First-principles data

formula & system & method & remark & D at the film center [μC/cm2] \\
\hline
short-circuited metal-ferroelectric-metal capacitor of P4mm PbZr$_{0.5}$Ti$_{0.5}$O$_{3}$(001) with SrO-terminated SrNbO$_{3}$(001) as the metal & 17 cation planes thick, ending in (Zr,Ti)O2, ordered alloy, cubic perovskite SrNbO3 strained to fit the film, abrupt single-domain model & r2SCAN+rVV10 & not checked against measurements; sensitive to the k-mesh; carriers spilled into the film in r2SCAN+rVV10, so barriers and fields reflect a pinned band edge, not the interface & 75.4 \\
a shorted capacitor of wurtzite Al0.67Sc0.33N (0001) between N-ended VN(111) electrodes & 8 cation planes thick, ordered alloy with zigzag chains of the rarer cation, rock-salt VN strained to fit the film, abrupt single-domain model & r2SCAN+rVV10 & not checked against measurements; an electrode reconstructed; sensitive to spin & 104.4 \\
a shorted capacitor of wurtzite Al0.67Sc0.33N (0001) between Ti-ended TiB2(0001) electrodes & 8 cation planes thick, ordered alloy with zigzag chains of the rarer cation, AlB2-type TiB2 strained to fit the film, abrupt single-domain model & r2SCAN+rVV10 & not checked against measurements; the electrode is strained by up to 6.8%; sensitive to spin & 116.7 \\
short-circuited metal-ferroelectric-metal capacitor of P4mm BaTiO$_{3}$(001) with RuO$_{2}$-terminated SrRuO$_{3}$(001) as the metal & 17 cation planes thick, ending in BaO, cubic perovskite SrRuO3 strained to fit the film, abrupt single-domain model, with Pb in place of all the outermost cations at its top interface, polarized toward the top interface & r2SCAN+rVV10 & not checked against measurements; sensitive to spin & 21.3 \\